DFT results

compound, symmetry, theory, result
triclinic AuSe2Br6, P-1, r2SCAN+rVV10, electron mass (at 9° from c) 0.39 m_e; electron mass (at 27° from [110]) 1.8 m_e; electron mass (at 23° from [1−10]) 5.5 m_e
monoclinic RbUS4, C2/c, r2SCAN+rVV10, electron mass (at 2° from the normal to the ab plane) 6.3 m_e; electron mass (at 2° from a) 17 m_e
orthorhombic LaAuSnTe3, Cmcm, r2SCAN+rVV10, electron mass (along b) 0.31 m_e; electron mass (along a) 0.38 m_e; electron mass (along c) 0.39 m_e
monoclinic Li3NiIn2O6, C2/m, r2SCAN+U, electron mass (along b) 3.2 m_e; electron mass (at 18° from c) 3.2 m_e; electron mass (at 18° from the normal to the bc plane) 6.6 m_e
Ba3Cr2O8, Cc, r2SCAN+U, electron mass (along b) 19 m_e; electron mass (at 8° from a) 27 m_e; electron mass (at 8° from the normal to the ab plane) 42 m_e
triclinic FeSb2F8, P-1, r2SCAN+U+rVV10, electron mass (at 8° from [111]) 1.4 m_e; electron mass (at 26° from [1−1−1]) 3.0 m_e; electron mass (at 3° from [01−1]) 5.1 m_e
monoclinic La2N2Te, C2/c, DFT-r2SCAN, electron mass (along c) 0.36 m_e; electron mass (along b) 0.51 m_e; electron mass (normal to the bc plane) 0.82 m_e
rhombohedral NaTlSr2Br6, R3, r2SCAN+rVV10, electron mass (in the ab plane) 0.87 m_e; electron mass (along c) 1.3 m_e